Relaxed structures from a DFT study of these cases:
- P on Si's site with added H near the interface of HfO2/SiO2 on Si(001)
- P on Si's site near the interface of HfO2/SiO2 on Si(001)

They can include metastable forms and reference structures, such as a clean host or a free molecule. Learned potentials proposed many of the starting structures, and made any amorphous part.

A periodic cell (H5Hf33O130PSi121, charge +2), relaxed in r2SCAN:
290
Lattice="10.8885 0 0 0 10.8885 0 1.0762 -0.3654 37.9438" pbc="T T T"
O 2.861 2.736 0.179
O 8.331 8.121 0.232
Si 9.477 9.273 0.224
Si 4.047 3.854 0.253
Si 2.029 7.052 0.323
Si 1.593 1.738 0.393
Si 4.119 9.409 0.387
Si 7.53 1.796 0.517
Si 7.213 6.97 0.463
Si 9.201 3.583 0.568
Si 0.271 8.154 1.495
Si 2.834 0.062 1.598
Si 5.688 2.763 1.614
Si 8.506 0.028 1.68
Si 3.045 5.468 1.684
Si 5.646 8.204 1.707
Si 0.107 2.769 1.837
Si 8.326 5.383 1.77
Si 9.835 6.784 2.949
Si 4.285 1.378 2.966
Si 1.583 4.163 3.038
Si 1.536 9.534 2.972
Si 7.043 9.582 3.005
Si 6.952 4.075 3.111
Si 4.348 6.822 3.086
Si 9.793 1.295 3.171
Si 8.472 8.207 4.292
Si 5.656 0.027 4.375
Si 8.361 2.697 4.423
Si 2.935 2.75 4.364
Si 0.244 5.482 4.425
Si 2.907 8.18 4.358
Si 5.619 5.425 4.458
Si 0.266 10.841 4.473
Si 7.294 6.598 5.541
Si 9.774 4.062 5.748
Si 4.223 9.585 5.731
Si 1.606 1.384 5.771
Si 6.983 1.375 5.775
Si 4.264 4.088 5.811
Si 1.569 6.868 5.779
Si 9.745 9.511 5.792
H 6.412 7.438 6.622
Si 8.353 0.006 7.1
Si 0.23 2.724 7.129
Si 5.634 2.729 7.138
Si 2.897 5.484 7.136
Si 2.93 0.053 7.168
Si 8.458 5.399 7.169
Si 11.09 8.17 7.161
Si 5.436 8.411 7.371
Si 4.303 1.402 8.535
Si 9.705 1.374 8.485
Si 1.552 4.129 8.519
Si 6.978 4.102 8.482
P 4.23 6.814 8.547
Si 9.741 6.829 8.538
Si 1.56 9.543 8.493
Si 7.044 9.617 8.594
Si 11.046 -0.01 9.847
Si 5.673 0.083 9.92
Si 8.329 2.732 9.864
Si 2.941 2.795 9.855
Si 5.641 5.47 9.882
Si 11.072 5.453 9.899
Si 2.914 8.202 9.902
Si 8.367 8.18 9.905
Si 1.546 1.392 11.092
Si 9.666 4.093 11.217
Si 1.559 6.811 11.246
Si 4.359 9.546 11.224
Si 7.023 1.398 11.327
Si 4.285 4.127 11.29
Si 6.971 6.849 11.251
Si 9.698 9.555 11.29
Si 2.942 0.088 12.416
Si 11.045 2.665 12.456
Si 2.949 5.532 12.641
Si 8.311 5.46 12.596
Si 11.097 8.19 12.601
Si 8.318 -0.022 12.722
Si 5.665 2.762 12.684
Si 5.669 8.201 12.673
Si 1.51 4.053 13.733
Si 1.653 9.618 13.772
Si 4.259 1.324 13.94
Si 9.709 6.826 13.943
Si 9.773 1.336 13.954
Si 6.992 4.137 14.07
Si 4.237 6.939 14.079
Si 6.993 9.505 14.191
Si 2.607 2.532 15.093
Si 10.919 5.2 15.097
Si 0.538 0.189 15.198
Si 8.71 2.97 15.222
Si 3.263 8.793 15.255
Si 5.081 10.427 15.268
Si 5.826 5.783 15.352
Si 8.234 7.864 15.492
O 1.552 1.398 15.609
O 9.827 4.095 15.672
O 7.044 6.787 15.758
H 0.829 5.846 16.159
O 3.04 3.354 16.412
O 8.163 2.178 16.529
O 11.183 10.244 16.578
H 5.359 -0.009 16.658
O 5.074 5.446 16.742
O 2.47 8.659 16.699
O 8.912 8.112 16.956
Si 1.268 9.368 17.574
O 6.455 3.575 17.831
Si 7.829 2.732 18.029
Si 2.568 3.396 17.975
O 10.014 5.919 17.966
O 1.043 3.991 18.06
Si 5.296 4.662 18.144
Si 9.774 7.503 18.218
O 11.214 8.241 18.234
O 2.662 1.902 18.549
O 9.201 3.487 18.486
O 3.808 4.222 18.642
Si 10.48 4.508 18.658
O 1.958 10.277 18.702
O 7.388 1.536 18.984
O 5.949 5.576 19.296
Si 2.063 0.782 19.543
O 8.981 7.743 19.627
O 11.451 1.302 19.89
O 6.654 10.084 19.977
O 10.711 4.77 20.215
Si 7.516 0.557 20.262
O 9.121 0.291 20.391
Si 6.387 5.203 20.821
O 2.94 0.603 20.873
Si 10.373 1.054 21.049
O 7.83 4.538 21.066
Si 9.189 8.009 21.228
Hf 5.989 8.823 21.329
O 5.28 4.169 21.434
O 6.387 6.681 21.505
O 10.373 8.967 21.546
O 7.083 1.213 21.66
O 3.249 5.769 21.656
Hf 9.709 4.482 21.843
O 10.018 2.439 21.888
O 4.138 8.243 21.86
O 9.313 6.599 22.075
O 1.542 7.707 22.14
O 7.857 8.599 22.056
O 2.851 3.153 22.165
Si 3.885 4.379 22.194
O 11.01 0.29 22.329
Si 3.007 7.197 22.361
O 5.37 10.303 22.58
Hf 3.152 1.048 22.8
O 11.29 4.83 23.139
Hf 0.683 9.243 23.111
Hf 7.578 6.662 23.339
O 2.57 9.969 23.279
Hf 6.573 0.862 23.55
O 4.902 1.98 23.591
O 1.579 1.822 23.722
O 3.833 4.618 23.848
O 6.466 5.03 23.812
O 8.856 4.879 23.939
Hf 10.425 1.549 23.956
O 8.401 2 24.005
O 3.34 7.225 24.036
O 5.872 7.639 24.027
Hf 4.423 9.211 24.128
Hf 1.84 3.839 24.169
O 11.457 7.839 24.648
Hf 10.426 6.044 24.732
O 10.629 10.612 24.727
O 8.73 7.468 24.787
O 6.211 10.158 24.893
O 3.707 0.35 25.047
Hf 7.497 3.622 25.008
Hf 5.033 5.941 24.977
O 10.992 3.088 25.25
O 1.375 5.491 25.463
O 6.577 1.683 25.552
Hf 4.538 2.217 25.726
O 2.709 3.02 25.892
O 5.582 4.027 25.922
Hf 2.148 7.329 26.001
O 3.708 8.784 26.027
O 6.695 6.282 26.315
O 3.754 6.037 26.502
O 8.597 9.778 26.519
O 9.783 6 26.605
Hf 6.812 -0.241 26.758
O 1.447 0.787 26.846
Hf 8.291 7.597 26.781
Hf 10.514 10.431 26.779
O 7.988 3.764 26.902
O 1.27 9.128 26.86
Hf 3.011 10.486 26.896
O 9.917 1.464 27.023
Hf 0.928 2.726 27.145
O 4.681 0.896 27.35
O 6.495 8.815 27.554
Hf 6.5 4.923 27.883
O 9.965 7.948 28.018
O 1.929 6.906 28.063
O 7.259 1.134 28.192
O 10.381 3.918 28.203
O 2.233 3.795 28.315
Hf 8.866 2.501 28.367
O 4.896 3.665 28.44
Hf 3.366 5.479 28.479
O 8.015 6.175 28.545
Hf 9.946 5.861 28.74
O 5.213 6.39 28.842
O 2.762 9.72 28.854
O 10.612 10.34 28.867
Hf 0.827 8.519 28.963
Hf 5.588 1.882 29.191
O 0.917 1.872 29.349
O 7.287 3.473 29.399
Hf 5.763 8.327 29.38
O 5.395 10.476 29.647
O 3.723 1.506 29.903
O 11.057 6.946 30.115
Hf 2.352 2.971 30.19
O 9.264 1.882 30.27
O 2.899 5.12 30.375
O 7.377 8.204 30.367
Hf 3.592 10.359 30.505
Hf 10.89 0.495 30.572
O 9.527 4.663 30.746
O 4.398 8.467 30.887
O 0.926 9.368 30.875
O 5.851 2.492 31.236
Hf 7.92 3.242 31.378
O 1.938 0.862 31.608
O 1.055 3.694 31.65
Si 7.704 8.412 31.932
Si 10.574 4.507 31.954
O 3.502 3.388 32.066
O 7.072 4.924 32.081
Hf 11.156 7.868 32.108
O 9.165 7.857 32.215
O 9.878 0.09 32.272
O 2.388 7.217 32.255
O 7.448 9.961 32.305
Hf 2.509 5.19 32.436
Si 4.826 2.599 32.501
O 7.812 1.72 32.647
O 11.228 5.819 32.62
O 3.212 9.841 32.699
O 6.498 7.594 32.757
Si 8.405 0.25 32.905
O 4.251 1.129 32.912
O 4.72 5.945 32.946
Hf 4.055 7.958 32.933
Si 2.742 0.476 32.986
O 9.771 3.592 33.072
Si 6.369 5.942 33.082
O 5.437 3.317 33.842
O 11.21 8.708 33.923
O 1.924 0.776 34.319
O 2.422 5.194 34.415
O 8.265 0.059 34.538
O 7.181 5.839 34.507
Si 9.984 3.439 34.717
O 3.416 7.624 34.816
O 11.506 2.885 35.093
O 8.799 2.51 35.281
O 9.638 4.907 35.297
O 9.263 7.464 35.262
Si 10.764 8.13 35.34
Si 1.954 1.957 35.428
O 3.488 2.536 35.362
Si 5.113 2.792 35.353
Si 8.486 6.056 35.449
Si 2.443 6.457 35.411
Si 7.814 1.24 35.53
O 6.201 1.573 35.534
O 11.833 6.99 35.768
O 5.441 3.8 36.612
O 10.799 9.228 36.59
O 1.857 1.27 36.91
O 2.89 5.882 36.887
O 8.154 0.765 37.045
O 7.867 5.992 36.968
H 5.852 9.63 37.136
H 10.794 3.671 37.208
O 4.119 7.902 37.874

A periodic cell (H5Hf33O130PSi121, charge +1, net moment 1 μB), relaxed in r2SCAN:
290
Lattice="10.8885 0 0 0 10.8885 0 1.0762 -0.3654 37.9438" pbc="T T T"
O 2.836 2.758 0.158
O 8.32 8.123 0.205
Si 9.458 9.284 0.241
Si 4.024 3.874 0.265
Si 1.992 7.074 0.348
Si 1.571 1.76 0.401
Si 4.079 9.44 0.376
Si 7.494 1.81 0.542
Si 7.19 6.99 0.473
Si 9.144 3.603 0.573
Si 0.23 8.163 1.532
Si 2.809 0.085 1.605
Si 5.661 2.791 1.638
Si 8.482 0.041 1.695
Si 3.024 5.492 1.69
Si 5.623 8.25 1.685
Si 0.062 2.794 1.816
Si 8.287 5.402 1.792
Si 4.263 1.4 2.976
Si 1.52 4.193 3.01
Si 9.768 6.812 2.996
Si 1.516 9.556 2.981
Si 7.024 9.595 3.022
Si 6.911 4.106 3.148
Si 4.336 6.862 3.067
Si 9.777 1.319 3.177
Si 2.85 2.76 4.312
Si 5.622 0.031 4.38
Si 8.348 2.725 4.43
Si 0.213 5.507 4.433
Si 2.905 8.214 4.357
Si 8.385 8.19 4.361
Si 0.249 -0.032 4.479
Si 5.649 5.544 4.461
Si 4.013 4.351 5.575
Si 7.048 1.304 5.756
Si 1.599 1.389 5.781
Si 9.737 4.101 5.763
Si 7.049 6.839 5.809
Si 1.547 6.906 5.769
Si 4.267 9.545 5.759
Si 9.742 9.5 5.784
H 4.896 3.358 6.476
Si 2.954 0.034 7.144
Si 8.386 -0.033 7.111
Si 0.213 2.738 7.122
Si 8.406 5.461 7.148
Si 5.655 8.197 7.144
Si 2.843 5.552 7.153
Si 11.079 8.18 7.154
Si 5.91 2.468 7.371
Si 9.721 1.36 8.481
Si 1.564 4.113 8.507
Si 7.059 4.11 8.533
P 4.292 6.814 8.487
Si 9.752 6.81 8.535
Si 1.581 9.533 8.477
Si 7.032 9.54 8.528
Si 4.311 1.318 8.585
Si 11.072 -0.023 9.83
Si 2.965 2.783 9.838
Si 2.96 8.177 9.847
Si 5.706 -0.002 9.914
Si 8.372 2.707 9.887
Si 11.094 5.436 9.89
Si 5.646 5.456 9.854
Si 8.384 8.172 9.883
Si 1.574 1.373 11.077
Si 9.709 4.071 11.226
Si 1.599 6.8 11.211
Si 6.995 6.823 11.225
Si 4.379 9.495 11.222
Si 7.041 1.355 11.306
Si 4.311 4.111 11.273
Si 9.72 9.538 11.271
Si 2.971 0.06 12.398
Si 11.086 2.643 12.455
Si 8.334 5.441 12.578
Si 2.972 5.513 12.621
Si 11.127 8.171 12.572
Si 8.344 -0.045 12.71
Si 5.688 2.732 12.659
Si 5.694 8.159 12.664
Si 1.543 4.036 13.73
Si 1.674 9.598 13.758
Si 4.283 1.301 13.922
Si 9.798 1.317 13.943
Si 9.736 6.809 13.919
Si 7.014 4.112 14.047
Si 4.259 6.909 14.072
Si 7.016 9.476 14.172
Si 2.637 2.509 15.082
Si 10.94 5.182 15.079
Si 0.564 0.173 15.183
Si 8.733 2.956 15.204
Si 3.286 8.772 15.239
Si 5.105 10.401 15.248
Si 5.853 5.755 15.335
Si 8.256 7.838 15.472
O 1.58 1.378 15.61
O 9.847 4.081 15.671
O 7.075 6.752 15.757
H 0.837 5.828 16.152
O 3.071 3.322 16.413
O 8.184 2.173 16.522
H 5.381 -0.039 16.642
O 11.206 10.234 16.574
O 5.107 5.418 16.736
O 2.498 8.649 16.696
O 8.931 8.09 16.947
Si 1.291 9.353 17.559
O 6.48 3.556 17.86
Si 7.857 2.715 18.02
Si 2.594 3.376 17.967
O 10.035 5.904 17.977
O 1.07 3.975 18.066
Si 5.317 4.646 18.138
Si 9.795 7.492 18.205
O 11.236 8.229 18.23
O 9.227 3.468 18.494
O 2.68 1.888 18.561
O 3.829 4.205 18.642
Si 10.505 4.491 18.653
O 1.971 10.258 18.707
O 7.427 1.511 18.976
O 5.957 5.567 19.298
Si 2.073 0.763 19.54
O 9.005 7.736 19.623
O 0.571 1.286 19.892
O 6.665 10.075 19.983
O 10.729 4.749 20.217
Si 7.53 0.548 20.262
O 9.131 0.271 20.418
Si 6.393 5.193 20.819
O 2.942 0.59 20.88
Si 10.387 1.043 21.055
O 7.836 4.532 21.078
Si 9.201 7.999 21.222
Hf 5.997 8.812 21.326
O 5.286 4.161 21.441
O 6.389 6.67 21.508
O 10.378 8.96 21.562
O 7.085 1.211 21.655
O 3.256 5.763 21.662
Hf 9.722 4.474 21.836
O 10.03 2.428 21.894
O 4.144 8.238 21.868
O 9.324 6.59 22.074
O 1.548 7.7 22.149
O 7.865 8.583 22.051
O 2.854 3.149 22.17
Si 3.89 4.372 22.198
O 11.031 0.286 22.336
Si 3.014 7.192 22.367
O 5.386 10.291 22.581
Hf 3.152 1.043 22.8
O 11.295 4.825 23.144
Hf 0.691 9.239 23.119
Hf 7.586 6.652 23.335
O 2.58 9.962 23.286
Hf 6.578 0.859 23.545
O 4.905 1.972 23.588
O 1.586 1.821 23.732
O 6.472 5.024 23.817
O 3.839 4.61 23.853
O 8.862 4.875 23.945
Hf 10.432 1.547 23.959
O 8.407 1.995 24.006
O 3.348 7.219 24.042
O 5.88 7.632 24.029
Hf 4.433 9.205 24.13
Hf 1.845 3.836 24.175
Hf 10.43 6.04 24.736
O 11.461 7.835 24.656
O 10.632 10.609 24.732
O 8.732 7.464 24.787
O 6.215 10.158 24.896
Hf 7.503 3.619 25.011
Hf 5.039 5.938 24.981
O 3.711 0.349 25.051
O 10.996 3.084 25.256
O 1.379 5.488 25.468
O 6.581 1.682 25.551
Hf 4.541 2.214 25.724
O 2.713 3.019 25.9
O 5.587 4.025 25.927
Hf 2.154 7.327 26.008
O 3.712 8.784 26.029
O 6.696 6.285 26.32
O 3.758 6.035 26.506
O 8.598 9.779 26.521
O 9.786 6.002 26.609
Hf 6.815 -0.237 26.761
O 1.449 0.786 26.848
Hf 8.295 7.597 26.783
Hf 10.517 10.431 26.786
O 7.992 3.768 26.905
O 1.275 9.129 26.865
Hf 3.014 10.486 26.9
O 9.918 1.463 27.03
Hf 0.931 2.725 27.154
O 4.684 0.899 27.351
O 6.492 8.823 27.558
Hf 6.503 4.926 27.888
O 9.969 7.953 28.018
O 1.937 6.91 28.068
O 7.259 1.141 28.194
O 10.383 3.922 28.204
O 2.234 3.798 28.319
Hf 8.869 2.504 28.375
O 4.898 3.674 28.447
Hf 3.372 5.479 28.488
O 8.017 6.181 28.547
Hf 9.949 5.864 28.747
O 5.217 6.396 28.847
O 2.764 9.728 28.86
O 10.613 10.342 28.871
Hf 0.829 8.522 28.972
Hf 5.589 1.888 29.199
O 0.915 1.875 29.348
O 7.289 3.478 29.402
Hf 5.758 8.335 29.385
O 5.398 10.49 29.655
O 3.72 1.516 29.899
O 11.059 6.949 30.115
Hf 2.347 2.978 30.198
O 9.267 1.889 30.274
O 2.896 5.124 30.379
O 7.372 8.213 30.368
Hf 3.594 10.371 30.513
Hf 10.889 0.499 30.58
O 9.526 4.673 30.742
O 4.394 8.478 30.888
O 0.918 9.372 30.882
O 5.843 2.508 31.238
Hf 7.918 3.252 31.387
O 1.935 0.87 31.605
O 1.047 3.7 31.654
Si 7.7 8.416 31.936
Si 10.567 4.515 31.956
O 3.493 3.392 32.069
O 7.064 4.934 32.079
Hf 11.153 7.877 32.126
O 9.161 7.856 32.207
O 9.872 0.099 32.275
O 2.383 7.224 32.257
O 7.448 9.963 32.311
Si 4.821 2.608 32.507
Hf 2.504 5.196 32.45
O 7.801 1.721 32.636
O 11.223 5.826 32.623
O 3.203 9.849 32.698
O 6.49 7.6 32.755
Si 8.398 0.256 32.915
O 4.248 1.132 32.898
O 4.712 5.953 32.943
Hf 4.047 7.965 32.945
Si 2.736 0.485 32.989
O 9.753 3.6 33.065
Si 6.362 5.948 33.087
O 5.428 3.328 33.844
O 11.189 8.727 33.926
O 1.913 0.788 34.313
O 2.421 5.21 34.42
O 8.253 0.073 34.544
O 7.169 5.847 34.508
Si 9.968 3.448 34.719
O 3.404 7.634 34.814
O 11.491 2.894 35.078
O 8.777 2.522 35.267
O 3.473 2.55 35.342
O 9.624 4.922 35.279
O 9.245 7.478 35.251
Si 1.94 1.968 35.431
Si 5.099 2.806 35.363
Si 2.429 6.47 35.425
Si 10.745 8.147 35.351
Si 7.796 1.251 35.544
O 6.183 1.58 35.523
Si 8.472 6.069 35.459
O 11.813 6.998 35.744
O 5.428 3.812 36.614
O 10.79 9.237 36.597
O 1.846 1.279 36.903
O 2.863 5.906 36.899
O 7.856 5.999 36.97
O 8.129 0.785 37.054
H 5.774 9.655 37.101
H 10.718 3.681 37.201
O 4.068 7.933 37.88

A periodic cell (H5Hf33O130PSi121), relaxed in r2SCAN:
290
Lattice="10.8885 0 0 0 10.8885 0 1.0762 -0.3654 37.9438" pbc="T T T"
O 2.852 2.73 0.134
O 8.309 8.109 0.185
Si 4.035 3.851 0.277
Si 9.455 9.263 0.252
Si 1.588 1.735 0.409
Si 1.995 7.048 0.366
Si 4.091 9.393 0.413
Si 7.193 6.966 0.483
Si 7.507 1.793 0.559
Si 9.176 3.577 0.597
Si 0.229 8.142 1.538
Si 2.817 0.058 1.615
Si 5.67 2.771 1.648
Si 8.479 0.014 1.705
Si 3.029 5.463 1.704
Si 5.624 8.192 1.728
Si 0.097 2.763 1.845
Si 8.298 5.381 1.79
Si 4.266 1.377 2.986
Si 9.769 6.791 2.997
Si 1.517 9.53 2.99
Si 7.024 9.566 3.035
Si 1.564 4.158 3.055
Si 4.333 6.805 3.118
Si 9.778 1.291 3.183
Si 6.921 4.094 3.153
Si 5.621 0.008 4.383
Si 8.348 2.7 4.434
Si 2.922 2.75 4.385
Si 0.212 5.481 4.423
Si 2.906 8.196 4.375
Si 8.375 8.158 4.372
Si 5.636 5.466 4.519
Si 0.244 10.832 4.488
Si 1.599 1.369 5.781
Si 6.972 1.352 5.766
Si 4.257 4.097 5.818
Si 9.74 4.088 5.762
Si 7.038 6.807 5.819
Si 1.544 6.865 5.763
Si 4.276 9.526 5.779
Si 9.713 9.495 5.787
Si 8.337 -0.018 7.112
Si 0.21 2.723 7.12
Si 5.637 2.709 7.132
Si 2.861 5.487 7.128
Si 2.946 0.023 7.152
Si 8.393 5.424 7.157
Si 5.641 8.148 7.178
Si 11.065 8.155 7.16
Si 9.719 1.341 8.473
Si 4.301 1.385 8.524
Si 7.042 4.011 8.476
Si 1.551 4.108 8.509
P 4.172 6.85 8.463
Si 9.721 6.802 8.541
Si 1.548 9.539 8.474
Si 7.012 9.53 8.533
H 6.637 6.604 8.589
Si 5.84 5.653 9.646
Si 11.074 -0.007 9.832
Si 2.99 2.825 9.847
Si 2.899 8.189 9.842
Si 5.688 0.036 9.868
Si 8.359 2.667 9.861
Si 11.078 5.44 9.885
Si 8.384 8.192 9.908
Si 1.584 1.405 11.058
Si 9.675 4.074 11.201
Si 4.405 4.232 11.16
Si 1.576 6.803 11.221
Si 4.361 9.519 11.18
Si 7.023 1.356 11.3
Si 7.027 6.85 11.281
Si 9.724 9.557 11.272
Si 2.964 0.079 12.38
Si 11.075 2.661 12.431
Si 5.67 2.782 12.606
Si 2.996 5.514 12.578
Si 8.344 5.45 12.604
Si 11.119 8.183 12.581
Si 8.335 -0.034 12.706
Si 5.684 8.193 12.653
Si 1.547 4.055 13.698
Si 1.677 9.614 13.748
Si 4.287 1.332 13.886
Si 9.796 1.333 13.926
Si 9.747 6.818 13.939
Si 7.008 4.111 14.041
Si 4.25 6.926 14.051
Si 7.007 9.499 14.172
Si 2.634 2.523 15.05
Si 10.955 5.184 15.075
Si 0.565 0.191 15.165
Si 8.737 2.968 15.193
Si 3.29 8.791 15.226
Si 5.098 10.436 15.234
Si 5.851 5.77 15.311
Si 8.245 7.85 15.464
O 1.581 1.396 15.602
O 9.855 4.087 15.677
O 7.067 6.764 15.764
H 0.858 5.8 16.163
O 3.068 3.331 16.395
O 8.2 2.182 16.524
H 5.356 0.005 16.63
O 11.206 10.259 16.569
O 5.108 5.426 16.723
O 2.499 8.668 16.692
O 8.914 8.102 16.953
Si 1.288 9.37 17.541
Si 2.599 3.383 17.944
O 6.49 3.57 17.868
Si 7.867 2.728 18.011
O 10.038 5.919 17.987
O 1.076 3.982 18.074
Si 5.319 4.656 18.118
Si 9.792 7.509 18.193
O 11.23 8.25 18.224
O 9.232 3.479 18.509
O 2.684 1.897 18.554
O 3.835 4.206 18.631
Si 10.511 4.502 18.644
O 1.962 10.265 18.709
O 7.437 1.528 18.982
O 5.949 5.576 19.294
Si 2.073 0.773 19.525
O 9.011 7.747 19.626
O 0.575 1.303 19.893
O 6.671 10.087 19.985
O 10.734 4.757 20.216
Si 7.536 0.562 20.259
O 9.135 0.277 20.43
Si 6.388 5.197 20.808
O 2.941 0.602 20.873
Si 10.395 1.051 21.053
O 7.833 4.544 21.083
Si 9.201 8.002 21.221
Hf 6.001 8.814 21.313
O 5.286 4.165 21.441
O 6.382 6.672 21.508
O 10.368 8.968 21.583
O 7.086 1.22 21.655
O 3.256 5.77 21.663
Hf 9.724 4.48 21.823
O 10.033 2.433 21.9
O 4.148 8.244 21.882
O 7.86 8.581 22.05
O 9.327 6.593 22.078
O 1.55 7.708 22.15
O 2.85 3.156 22.171
Si 3.89 4.378 22.194
O 11.046 0.295 22.334
Si 3.014 7.197 22.369
O 5.394 10.29 22.578
Hf 3.149 1.048 22.788
O 11.294 4.827 23.145
Hf 0.693 9.246 23.122
Hf 7.583 6.647 23.329
O 2.585 9.969 23.286
Hf 6.579 0.86 23.54
O 4.904 1.97 23.585
O 1.591 1.825 23.735
O 6.471 5.021 23.82
O 3.84 4.613 23.852
O 8.861 4.876 23.949
Hf 10.435 1.552 23.955
O 8.409 1.994 24.009
O 3.346 7.22 24.045
O 5.881 7.628 24.038
Hf 4.438 9.205 24.125
Hf 1.846 3.839 24.174
Hf 10.429 6.044 24.732
O 11.462 7.84 24.658
O 10.634 10.614 24.731
O 8.728 7.463 24.786
O 6.22 10.157 24.893
Hf 7.504 3.619 25.012
Hf 5.04 5.936 24.984
O 3.716 0.347 25.058
O 10.998 3.084 25.258
O 6.581 1.682 25.548
O 1.378 5.491 25.467
Hf 4.541 2.21 25.722
O 2.716 3.021 25.9
O 5.588 4.023 25.93
Hf 2.155 7.327 26.008
O 3.715 8.783 26.028
O 6.697 6.283 26.324
O 3.758 6.033 26.507
O 8.602 9.778 26.521
O 9.787 6.004 26.607
Hf 6.819 -0.236 26.758
O 1.454 0.785 26.848
Hf 8.296 7.595 26.782
Hf 10.521 10.431 26.786
O 7.994 3.766 26.906
O 1.279 9.129 26.866
Hf 3.019 10.483 26.903
O 9.922 1.462 27.032
Hf 0.936 2.724 27.155
O 4.689 0.899 27.353
O 6.493 8.826 27.557
Hf 6.506 4.923 27.891
O 9.971 7.952 28.019
O 1.942 6.912 28.069
O 7.264 1.14 28.192
O 10.387 3.922 28.202
O 2.237 3.799 28.318
Hf 8.873 2.503 28.377
O 4.901 3.675 28.452
Hf 3.375 5.479 28.491
O 8.02 6.179 28.548
Hf 9.952 5.862 28.749
O 5.22 6.397 28.847
O 2.769 9.728 28.864
O 10.617 10.342 28.87
Hf 0.831 8.52 28.974
Hf 5.593 1.886 29.203
O 0.92 1.875 29.346
O 7.294 3.477 29.403
Hf 5.76 8.337 29.387
O 5.404 10.494 29.66
O 3.723 1.515 29.895
O 11.065 6.944 30.112
Hf 2.351 2.978 30.199
O 9.273 1.887 30.272
O 2.9 5.121 30.378
O 7.374 8.21 30.367
Hf 3.6 10.371 30.519
Hf 10.894 0.497 30.582
O 9.532 4.671 30.74
O 4.399 8.479 30.889
O 0.918 9.369 30.883
O 5.846 2.507 31.237
Hf 7.923 3.25 31.393
O 1.937 0.865 31.603
O 1.05 3.695 31.653
Si 7.705 8.409 31.936
Si 10.571 4.511 31.958
O 3.498 3.388 32.068
O 7.065 4.932 32.073
Hf 11.158 7.875 32.135
O 9.166 7.848 32.197
O 9.876 0.096 32.273
O 2.388 7.219 32.256
O 7.456 9.957 32.309
Si 4.825 2.603 32.511
Hf 2.509 5.191 32.457
O 7.804 1.712 32.627
O 11.23 5.822 32.621
O 3.201 9.843 32.697
O 6.495 7.594 32.755
Si 8.403 0.251 32.918
O 4.251 1.121 32.882
O 4.717 5.949 32.94
Si 2.737 0.48 32.991
Hf 4.049 7.959 32.955
O 9.754 3.598 33.063
Si 6.367 5.942 33.089
O 5.434 3.318 33.845
O 11.184 8.723 33.928
O 1.914 0.782 34.312
O 2.431 5.203 34.419
O 8.257 0.068 34.542
O 7.175 5.837 34.504
Si 9.973 3.442 34.724
O 3.406 7.623 34.814
O 11.499 2.887 35.067
O 9.245 7.467 35.238
O 3.478 2.54 35.327
O 8.778 2.513 35.253
O 9.628 4.916 35.278
Si 1.946 1.959 35.439
Si 5.105 2.796 35.372
Si 2.432 6.458 35.437
Si 10.742 8.139 35.357
O 6.19 1.568 35.516
Si 8.473 6.06 35.468
Si 7.803 1.243 35.554
O 11.812 6.983 35.726
O 5.434 3.801 36.616
O 10.793 9.222 36.6
O 1.852 1.269 36.904
O 2.859 5.892 36.903
O 7.851 5.989 36.968
O 8.148 0.782 37.055
H 5.813 9.602 37.146
H 10.737 3.636 37.212
O 4.078 7.898 37.883
